Calculated properties

compound, space group, theory, electron band mass [m0]
La1 Pu2 Te6 Tl3, C2/m, r2SCAN+rVV10, 14.00
Cl6 Li1 Rb1 Sb1, P312, r2SCAN+rVV10, 6.60
Al1 F6 Fe1 In1, C2, r2SCAN+U, 1.80
K2 S4 Zn3, Ibam, DFT-r2SCAN, 0.29
Cl3 O1 P1, Pnma, r2SCAN+rVV10, 1.60
C₇H₉N₃O₄, P1̄, r2SCAN+rVV10, 5.30
Li2 S1 Se3 V2, P3m1, DFT-r2SCAN, 2.20
As3 Ba1 Cu1 Si2, Pnma, DFT-r2SCAN, 0.32
C2H8I2N4S2, C2/c, r2SCAN+rVV10, 4.70
Cl2 N4 Sr4 W1, P2₁/m, DFT-r2SCAN, 0.56
Ba2YF7, Pnma, DFT-r2SCAN, 0.59
Ag1 Mn1 S4 Sn1, Imma, DFT-r2SCAN, 0.49
α-CdSO₄, -, DFT-r2SCAN, 0.45
Ag1 Cl4 Cs2 Rb1, Cmcm, r2SCAN+rVV10, 0.55
Ba4 O3, P4̄3m, r2SCAN+rVV10, 0.37
C8H10N4O2, P-1, r2SCAN+rVV10, 4.70